First-principles data

r2SCAN+rVV10 run on SrPS4 (space group P-1, No. 2) (remark: without LO-TO splitting) finished: highest zone-center phonon frequency = 621 cm-1
r²SCAN run on DyNbO4 (space group I41/a) (remark: without LO-TO splitting) finished: highest zone-center phonon frequency = 804 cm-1